{"compound": "Ge7OsSi8S32", "space_group": "P-4, #81", "method": "r2SCANh", "computed band gap including spin-orbit coupling [eV]": 1.59, "crystallographic density Dx [g cm⁻³]": 2.90, "energy above the lowest-energy combination of other phases [meV/atom]": 69}
{"compound": "Na15SrO(CN2)7(OH)", "space_group": "Cm, #8", "method": "HSE06", "computed band gap including spin-orbit coupling [eV]": 4.53}